Calculated properties

Task: estimate the r2SCAN+rVV10 result for the etch step *Zn + *OH + HF(g) + HF(g) → *Zn-F + HF(g) + H2O(g) (HF turning OH into H2O, with a second HF as the proton's relay) on hydroxylated wurtzite ZnO(0001), with 5.6 bridging OH per nm² (1.08 nm² cell) (remark: the polar slab has an unscreened field).
Answer: new Zn-F bond length in the product 2.11 Å